Calculated properties

zincblende SiC, copper at the silicon position, 3C polytype, charge +1, spin 1, about C3v symmetry, nucleus: C with 3 Si at 1.89 Å and 1 Cu at 2.03 Å, 2.03 Å from the atom with the most spin | HSE | ¹³C hyperfine tensor eigenvalue with the smallest absolute value: -3.40 MHz | principal ¹³C hyperfine coupling constant of intermediate magnitude: 4.42 MHz | largest-magnitude principal value of the ¹³C hyperfine tensor: 4.42 MHz | core spin-polarisation contribution to the ¹³C Fermi contact term: 0.40 MHz
wurtzite CdS (P63mc) with Ga on 2.78% of the Cd sites (5.5×10²⁰ cm⁻³), periodic array of neutral dopants, at the undoped r2SCAN+rVV10 lattice, site symmetry 3m | r²SCAN (remark: not checked against measurements) | mean nearest-neighbour distance of gallium: 2.329 angstrom | smallest interatomic separation between Ga and its nearest neighbors (NN): 2.328 angstrom | max. Ga NN distance: 2.330 angstrom | magnitude of the Ga off-centring from the lattice site: 0.00 angstrom | avg. NN bond length of the replaced host atom (undoped): 2.534 angstrom
Zr in place of one Pd atom in the top plane of the Pd(100) surface | r2SCAN+rVV10 on rescaled rev-vdW-DF2 geometries (remark: the same calculation in rev-vdW-DF2 missed its lab check on pure metals) | Zr_Pd defect formation energy with chemical potentials from solid Zr and solid Pd: -3.46 eV | E_seg (vs. equivalent site 3.9 Å deep, negative when this site is preferred): 0.65 eV
antipolar orthorhombic (Pbca) HfO2 with Be on 3.12% of the cation sites and compensating vacancies on 1.56% of the O sites, clamped to the polar phase's (111) plane at +2% biaxial strain, in its own lowest orientation, one quasi-random Hf31BeO63 cell | r2SCAN+rVV10 (remark: not checked against measurements) | energy above the polar Pca2_1 film: 4.3 meV per formula unit